First-principles data

When the reaction Hf(NEtMe)4 → C12H31HfN4* + H* (by C-H scission; Hf(NEtMe)4 = tetrakis(ethylmethylamido)hafnium) at a full inhibitor layer of 3-hexyne (bound by hexyne → C6H9* + ½ H2; 3.2 per nm²) on bare Ru(0001) (1.57 nm² cell) is calculated with rev-vdW-DF2//r2SCAN+rVV10 (remark: not checked against measurements), the apparent activation energy relative to the separated reactants is 1.48 eV, the activation barrier from the adsorbed state is 2.18 eV, the ΔE_TS, inhibited minus uninhibited surface, each at its best site is 4.18 eV and the energy of the adsorbed products relative to the separated reactants is 0.85 eV.
When the reaction Hf(NMe2)4 → Hf(NMe2)3* + NMe2* (Hf(NMe2)4 = tetrakis(dimethylamido)hafnium) at a full inhibitor layer of butylamine (bound by BuNH2 → C4H10N* + ½ H2; 6.1 per nm²), less one molecule per cell, on bare Cu(111) (1.48 nm² cell) is calculated with optB88-vdW//r2SCAN+rVV10 (remark: not checked against measurements; a surface atom is drawn up, over an unknown barrier; from a constrained structure, not a true saddle; the inhibitors move aside, over an unknown barrier), the apparent activation energy relative to the separated reactants is 2.73 eV and the activation barrier from the adsorbed state is 3.60 eV.
We ran r2SCAN+rVV10 on the reaction O-H* + Ru(tmm)(CO)3 → O-Ru(CO)3(tmm·H)* (Ru(tmm)(CO)3 = tricarbonyl(trimethylenemethane)ruthenium) at a full inhibitor layer of butanethiol (bound by BuSH + OH* → C4H9S* + H2O; 3.1 per nm²), less one molecule per cell, on non-crystalline Ta2O5 with 4.7 surface OH groups per square nanometer (lateral cell area: 1.27 nm²) (remark: not checked against measurements; an unconfirmed saddle; one patch of a glass that a learned potential made; the slab has a lower form) and found that its apparent activation energy relative to the separated reactants is -0.01 eV, its activation barrier from the adsorbed state is 0.97 eV and its ΔE_TS, inhibited minus uninhibited surface, each at its best site is -0.26 eV.
We ran r2SCAN+rVV10 on the reaction [C2H5O]* + Hf(NMe2)4 → NMe2* + [C2H5O]Hf(NMe2)3 (Hf(NMe2)4 = tetrakis(dimethylamido)hafnium) at a full inhibitor layer of ethanol (bound by EtOH + OH* → C2H5O* + H2O; 5.4 per nm²), less one molecule per cell, on non-crystalline Al2O3 with 7.2 surface OH groups per square nanometer (lateral cell area: 1.11 nm²) (remark: not checked against measurements; from a constrained structure, not a true saddle; one patch of a glass that a learned potential made; the slab has a lower form) and found that its apparent activation energy relative to the separated reactants is 0.25 eV and its activation barrier from the adsorbed state is 1.13 eV.
We ran optB88-vdW//r2SCAN+rVV10 on the reaction [C5H4N]* + Mo(PhEt)2 → [C5H4N]Mo(PhEt)* + PhEt (Mo(PhEt)2 = bis(ethylbenzene)molybdenum) at a full inhibitor layer of pyridine (bound by pyridine → C5H4N* + ½ H2; 4.5 per nm²) on clean (100) surface of TiN (lateral cell area: 1.78 nm²) (remark: not checked against measurements; a structure isn't fully relaxed; from a constrained structure, not a true saddle) and found that its apparent activation energy relative to the separated reactants is 5.19 eV.
We ran optB88-vdW//r2SCAN+rVV10 on the reaction N-H* + Ru(C6H6)(chd) → N-Ru(C6H6)(chd·H)* (Ru(C6H6)(chd) = (benzene)(1,3-cyclohexadiene)ruthenium) at a full inhibitor layer of acetylacetone (enol) (bound by Hacac + NH2* → C5H7O2* + NH3; 3.4 per nm²) on a-Si3N4 with 4.3 NH2/nm² and 4.3 NH/nm² (lateral cell area: 1.16 nm²) (remark: not checked against measurements; from a constrained structure, not a true saddle; its edge-sharing tetrahedra may be unusually reactive; one patch of a glass that a learned potential made; the slab has a lower form) and found that its apparent activation energy relative to the separated reactants is 5.28 eV, its activation barrier from the adsorbed state is 6.04 eV and its ΔE_TS, inhibited minus uninhibited surface, each at its best site is 4.69 eV.
When the reaction HfCp2Me2 → Hf(C5H5)2Me* + Me* (HfCp2Me2 = bis(cyclopentadienyl)dimethylhafnium) at a full inhibitor layer of ethanol (bound by EtOH → C2H5O* + ½ H2; 6.7 per nm²), less one molecule per cell, on clean W(110) surface (lateral cell area: 1.48 nm²) is calculated with rev-vdW-DF2//r2SCAN+rVV10 (remark: not checked against measurements; an unconfirmed saddle; the reference layer relaxed to a lower form), the apparent activation energy relative to the separated reactants is 1.88 eV, the activation barrier from the adsorbed state is 2.44 eV and the ΔE_TS, inhibited minus uninhibited surface, each at its best site is 3.76 eV.
When the reaction O-H* + Ru(EtCp)2 → O-Ru(EtCp)* + EtCpH (Ru(EtCp)2 = bis(ethylcyclopentadienyl)ruthenium) at a full inhibitor layer of butyltrihydroxysilane (bound by Si(nBu)(OH)3 → SiC4H11O3* + H*; 2.8 per nm²), less one molecule per cell, on amorphous SiO2 with a methylated surface, used as a model of SiOCH, having 2.8 Si-CH3 and 1.4 OH per square nanometer (lateral cell area: 1.45 nm²) is calculated with optB88-vdW//r2SCAN+rVV10 (remark: not checked against measurements; one patch of a glass that a learned potential made; the slab may have a lower form), the apparent activation energy relative to the separated reactants is 1.57 eV, the activation barrier from the adsorbed state is 2.76 eV, the ΔE_TS, inhibited minus uninhibited surface, each at its best site is 0.76 eV, the energy of the adsorbed products relative to the separated reactants is 0.64 eV and the overall reaction energy, separated reactants to separated products is 1.74 eV.
We ran rev-vdW-DF2//r2SCAN+rVV10 on the reaction O-H* + Hf(NMe2)4 → O-Hf(NMe2)3* + HNMe2 (Hf(NMe2)4 = tetrakis(dimethylamido)hafnium) at a full inhibitor layer of methanethiol (bound by MeSH + OH* → CH3S* + H2O; 3.3 per nm²), less one molecule per cell, on non-crystalline HfO2 with 6.7 surface OH groups per square nanometer (lateral cell area: 1.19 nm²) (remark: not checked against measurements; one patch of a glass that a learned potential made) and found that its apparent activation energy relative to the separated reactants is -1.07 eV, its activation barrier from the adsorbed state is 0.02 eV, its ΔE_TS, inhibited minus uninhibited surface, each at its best site is 0.59 eV, its energy of the adsorbed products relative to the separated reactants is -1.47 eV and its overall reaction energy, separated reactants to separated products is -1.47 eV.
We ran rev-vdW-DF2 on r2SCAN+rVV10 geometries on the reaction Si-CH3 + H2O → Si-OH + CH4 of one molecule with one Si-CH3 bond in amorphous organosilicate dielectric (SiCOH) averaging 0.67 methyl groups per silicon atom (simulated as Si27C18O45H54) (for one representative 1.83 Å Si–C bond, attacked Si coordinated by 3 O and 1 C, leaving C by 3 H and 1 Si, at 108°, 111° and 113° to the breaking bond) (remark: barely checked against measurements; the glass is a bond-switching model; probably about 0.2 eV too low, to judge by coupled cluster on molecules) and found that its E_TS (vs. free gas + empty glass) is 1.80 eV and its E_a (from the molecule's lowest state next to the bond) is 2.18 eV.
When the reaction O-H* + Ru(tmm)(CO)3 → O-Ru(CO)3(tmm·H)* (Ru(tmm)(CO)3 = tricarbonyl(trimethylenemethane)ruthenium) at a full inhibitor layer of trimethoxy(propyl)silane (bound by Si(nPr)(OMe)3 + H* → SiC5H13O2* + CH4O; 2.0 per nm²), less one molecule per cell, on non-crystalline TiO2 with 4.1 surface OH groups per square nanometer (lateral cell area: 1.46 nm²) is calculated with optB88-vdW//r2SCAN+rVV10 (remark: not checked against measurements; one patch of a glass that a learned potential made), the apparent activation energy relative to the separated reactants is 0.21 eV, the activation barrier from the adsorbed state is 1.24 eV, the ΔE_TS, inhibited minus uninhibited surface, each at its best site is 0.11 eV and the energy of the adsorbed products relative to the separated reactants is -1.00 eV.
We ran rev-vdW-DF2//r2SCAN+rVV10 on the reaction MoO2Cl2 → MoOCl2* + O* at a full inhibitor layer of (dimethylamino)trimethylsilane (bound by SiMe3(NMe2) → SiC5H14N* + ½ H2; 2.0 per nm²), less one molecule per cell, on clean Co(0001) surface (lateral cell area: 1.47 nm²) (remark: not checked against measurements) and found that its apparent activation energy relative to the separated reactants is -1.95 eV, its activation barrier from the adsorbed state is 0.53 eV, its ΔE_TS, inhibited minus uninhibited surface, each at its best site is -0.49 eV and its energy of the adsorbed products relative to the separated reactants is -1.98 eV.